Simulation summary

| compound | space group | case | method | remark | result | observed |
|---|---|---|---|---|---|---|
| orthorhombic PtIrSi2 | Pmn2_1 | - | MS2 | doubtful: it includes the strain energy of another functional's geometry | energy of formation -0.58 eV per atom | - |
| orthorhombic antimony selenide (Sb2Se3) | Pnma | 2D slab, layer number N = 1 | SCAN | - | theoretical band gap 0.97 eV | bulk Sb2Se3 (Pnma): band gap = 1.2 eV (300 K) |
| monoclinic PbSi3C3Sn | Pm | - | PET-OMAD-S (machine-learned potential) | - | volume 15.3 Å³ per atom | - |
| Al6Te2SSe3 | - | 2D slab | GGA-PBEsol | - | lattice constant a 6.588 Å; height between the outermost atoms 5.143 Å | - |